With DFT-PBE, we obtain for orthorhombic PtNa2O2 [Immm] a shear modulus μ of 27 GPa and a Young modulus of 73 GPa.
Calculations on monoclinic HfNaON [P21/m] with DFT-r2SCAN yield a volume per atom of 12.6 Å3/atom.
With DFT-r2SCAN, we obtain for orthorhombic Be3V2B [Cmcm] a formation energy of -0.36 eV per atom.
Calculations on monoclinic CrNiLa2O6 [P21/c] with DFT-r2SCAN yield a volume per atom of 11.7 Å3/atom.
Calculations on cubic In2PdRh [Fm-3m] with DFT-r2SCAN yield a D_calc of 10.76 g cm⁻³, an E_compound − E_competing phases of 31 meV/atom, an E_coh of 4.10 eV per atom and a N(EF) of 0.49 per eV per atom.
With DFT-r2SCAN, we obtain for calcium ferrite-type AlNaGeO4 (NSP calculation) a formation energy of -2.39 eV per atom.
With DFT-r2SCAN, we obtain for G-phase Al16Co7Zr6 (remark: the magnetic order is undecided) a magnetic moment of 0.25 μB/atom.
Calculations on tetragonal HgRb2F4 [P4/mmm] with DFT-r2SCAN yield a formation energy of -2.35 eV per atom.